Simulation summary

At the r2SCAN level, sulfur on the oxygen site neighboring yttrium on the hafnium site (S(O)–Y(Hf)) in monoclinic HfO2 (space group P21/c) (charge state +3, at the O site coordinated by 3 Hf at 2.04–2.14 Å) (remark: such values missed their lab check) shows an O 1s XPS binding energy shift from the pristine host (initial-state approximation, one atom 1.7 Å away from the defect center) of 2.27 eV, an O 1s XPS binding energy shift from the pristine host (initial-state approximation, one atom 2.2 Å away from the defect center) of 0.66 eV, an O 1s XPS binding energy shift from the pristine host (initial-state approximation, one atom 2.4 Å away from the defect center) of 0.57 eV, an initial-state O 1s core-level binding energy shift relative to pristine bulk for an atom 3.1 Å from the defect center (3rd highest value among 3 inequivalent site types at that distance) of 0.45 eV, an initial-state O 1s core-level shift (ΔBE) from pristine bulk for one atom in the shell 3.1 Å from the defect center, ranked 2nd of the shell's 3 site classes by decreasing value of 1.47 eV and an oxygen 1s initial-state core-level shift (CLS) in binding energy with respect to the pristine crystal, for the one atom with the highest value among 3 inequivalent types 3.1 Å from the center of the defect of 2.99 eV.